DFT results

TaCs₂I₆ in Fm-3m, #225 was studied in r2SCAN+rVV10, where its site moments (Ta) equals 0.69 μB.

VNi5Pt2 in Pbam was studied in r2SCAN, where its site moments (V) equals -0.67 μB and its site moments (Pt) equals 0.17 μB.

CrBiSe₃ in P2₁/m, #11 was studied in r2SCAN+rVV10, where its site moments (Cr) equals 3.01 μB.

Within r2SCAN, Ru₂AgRbO₈ in C2/m, #12 is found to have a site moments (Ag) of -0.07 μB and a site moments (Ru) of 0.41 μB.

Cu₃Ni₄Mn in P2/c, #13 was studied in r2SCAN, where its site moments (Mn) equals 3.64 μB.

Hf2CrZn in P4/mmm was studied in r2SCAN, where its site moments (Hf) equals -0.21 μB and its site moments (Cr) equals 2.16 μB.

Pb2CeCrO6 in P21/c was studied in r2SCAN+U, where its site moments (Ce) equals 0.03 μB and its site moments (Cr) equals 1.72 μB.

Within r2SCAN, In₃CuTi₁₂ in P4/mmm, #123 is found to have a site moments (Cu) of -0.10 μB.